PET-OMAD-S (machine-learned potential) gives Mg2ZnO3 (space group P-3m1) (+2% uniaxial strain along [0001], other dimensions held) a lowest zone-centre optic mode frequency (negative when imaginary) of 134.4 cm^-1.
SevenNet-0 (machine-learned potential) gives Zr3GeO8 (space group Pmmm) a lowest zone-centre optic mode frequency (negative when imaginary) of 57.74 cm^-1.
GFN1-xTB (tight binding) predicts that a sheet of WMoS4 (+2.25% biaxial strain in its plane) has a lowest zone-centre optic mode frequency (negative when imaginary) of 110.5 cm^-1.
PET-OMat-S (machine-learned potential) gives In2NiSn (space group Fm-3m) a lowest zone-centre optic mode frequency (negative when imaginary) of -79.80 cm^-1.
PBEsol predicts that PbZrO2Se (space group P4/mmm) (at 10 GPa) has a lowest zone-centre optic mode frequency (negative when imaginary) of -229.8 cm^-1.
PBEsol gives GaAl3N4 (space group P3m1) (-1% biaxial strain in the (0001) plane) a lowest zone-centre optic mode frequency (negative when imaginary) of 127.9 cm^-1 and a mean high-frequency relative permittivity of 4.809.
PBEsol gives PbSi5 (space group P3m1) a lowest zone-centre optic mode frequency (negative when imaginary) of 51.04 cm^-1.
rigid-ion Morse (force field) gives zirconium silicate (space group F-43m) a lowest zone-centre optic mode frequency (negative when imaginary) of 75.07 cm^-1.